{"compound": "V₅Nd₄Si₄O₂₂", "space_group": "P1̄", "method": "r²SCAN+U", "hole mass (at 14° from the normal to the bc plane) [m_e]": 1.5, "hole mass (at 13° from b) [m_e]": 2.0}
{"compound": "KFe₄HC₁₃O₁₃", "space_group": "Cc", "method": "r²SCAN+rVV10", "bulk modulus [GPa]": 16}
{"compound": "Ti₂Zn₂Cu₃CsO₁₀Cl", "space_group": "P3̄m1", "method": "r²SCAN", "formation energy [eV/atom]": -1.84}
{"compound": "CoZnSr₃O₆", "space_group": "C2/c", "method": "HSE06", "sizes of the largest moments within atomic spheres (Co) [μB]": 1.03}
{"compound": "LaCaBa₂S₄", "space_group": "P2/m", "method": "r²SCAN+rVV10", "states at the Fermi level per eV per atom of its element (Ba 5d)": 0.46, "states at the Fermi level per eV per atom of its element (Ca 3d)": 0.16, "states at the Fermi level per eV per atom of its element (La 5d)": 0.63, "states at the Fermi level per eV per atom of its element (La 4f)": 0.082, "states at the Fermi level per eV per atom of its element (S 3p)": 0.029}
{"compound": "Nb12InGa3", "space_group": "Pmmm", "method": "r²SCAN", "formation energy [eV/atom]": -0.19}
{"compound": "PaOCl", "space_group": "R3̄m", "method": "r²SCAN+rVV10", "mean Bader charge (Pa) [e]": 2.13, "mean Bader charge (O) [e]": -1.39, "mean Bader charge (Cl) [e]": -0.72}
{"compound": "AlInF₆", "space_group": "C2/m", "method": "r²SCAN+rVV10", "electrons per atom (filled shells, F 2p)": 5.6, "band centre from the valence band top (filled shells, F 2p) [eV]": -1.58}
{"compound": "BaCmF₅", "space_group": "C2/c", "method": "r²SCAN", "electrons per atom (filled shells, Ba 5p)": 5.9, "band centre from the valence band top (filled shells, Ba 5p) [eV]": -10.48, "electrons per atom (filled shells, Cm 6d)": 0.9, "band centre from the valence band top (filled shells, Cm 6d) [eV]": -4.08, "electrons per atom (filled shells, Cm 5f)": 7.1, "band centre from the valence band top (filled shells, Cm 5f) [eV]": -0.28}
{"compound": "PaNaOSe₂", "space_group": "Cmcm", "method": "r²SCAN", "field gradient Vzz (O) [×10²¹ V/m²]": 1.16, "field gradient's asymmetry (O)": 0.31, "quadrupole coupling size (O) [MHz]": 0.719, "highest NQR line (O) [MHz]": 0.212, "field gradient Vzz (Se) [×10²¹ V/m²]": 3.80, "field gradient's asymmetry (Se)": 0.09}
{"compound": "GaPt₁₂Fe₃", "space_group": "P4/mmm", "method": "r²SCAN", "states at the Fermi level [per eV per atom]": 0.68}
{"compound": "AlTiPt₂", "space_group": "Pmmm", "method": "r²SCAN", "elastic constant (C11) [GPa]": 227, "elastic constant (C12) [GPa]": 150, "elastic constant (C13) [GPa]": 202, "elastic constant (C22) [GPa]": 386, "elastic constant (C23) [GPa]": 109, "elastic constant (C33) [GPa]": 320}
{"compound": "Sr2ZnIn2", "space_group": "Amm2", "method": "r²SCAN", "electrons per atom (filled shells, Zn 3d)": 10, "band centre from the Fermi level (filled shells, Zn 3d) [eV]": -7.53, "electrons per atom (filled shells, In 5s)": 1.5, "band centre from the Fermi level (filled shells, In 5s) [eV]": -5.38, "electrons per atom (filled shells, In 5p)": 2.9, "band centre from the Fermi level (filled shells, In 5p) [eV]": -1.66}
{"compound": "Co₄ZrY", "space_group": "F4̄3m", "method": "r²SCAN", "volume [Å³/atom]": 14.6}
{"compound": "Hf6FeGe2", "space_group": "P-62m", "method": "r²SCAN + SOC", "magnetic anisotropy constant [MJ/m³]": 1.47, "magnetic anisotropy energy [meV per magnetic atom]": 1.6, "spin magnetisation [T]": 0.16}
{"compound": "Cd2FeNpO6", "space_group": "P-1", "method": "r²SCAN+U", "electrons per atom (filled shells, Cd 4d)": 9.9, "band centre from the valence band top (filled shells, Cd 4d) [eV]": -8.38, "electrons per atom (filled shells, Fe 3d)": 6.1, "band centre from the valence band top (filled shells, Fe 3d) [eV]": -3.51, "electrons per atom (filled shells, Np 6d)": 1.8, "band centre from the valence band top (filled shells, Np 6d) [eV]": -5.12}
{"compound": "BaSnV2O8", "space_group": "P-3", "method": "r²SCAN", "mean Bader basin volume (Ba) [Å³]": 24.7, "mean Bader basin volume (Sn) [Å³]": 9.7, "mean Bader basin volume (V) [Å³]": 7.7, "mean Bader basin volume (O) [Å³]": 16.9}
{"compound": "Gd2SeCl4", "space_group": "C2/c", "method": "r²SCAN", "largest spin moment within a sphere [μB]": 6.97, "best other order less best altermagnet [meV per magnetic atom]": 0.0}
{"compound": "Al₂GaMn", "space_group": "I4/mmm", "method": "r²SCAN", "nearest neighbours (Al–Al) [Å]": 2.72, "nearest neighbours (Mn–Ga) [Å]": 2.72}
{"compound": "Sc5Cu2Bi", "space_group": "I4/mcm", "method": "r²SCAN", "nearest neighbours (Sc–Cu) [Å]": 2.71, "nearest neighbours (Sc–Bi) [Å]": 3.03}
{"compound": "CoGeO3", "space_group": "C2/c", "method": "r²SCAN+U", "electrons per atom (filled shells, O 2p)": 5.1, "band centre from the valence band top (filled shells, O 2p) [eV]": -3.84}
{"compound": "InBiCs₂Br₆", "space_group": "P2₁/c", "method": "HSE06", "calculated band gap [eV]": 1.48}
{"compound": "HfSr₃Ge₂O₉", "space_group": "P3̄m1", "method": "r²SCAN", "mean electron effective mass [m_e]": 0.34}
{"compound": "C₆H₁₀AuCl", "space_group": "P4₁", "method": "HSE06", "calculated least direct gap [eV]": 4.66, "calculated band gap with spin-orbit coupling [eV]": 4.41, "calculated least direct gap with spin-orbit coupling [eV]": 4.43}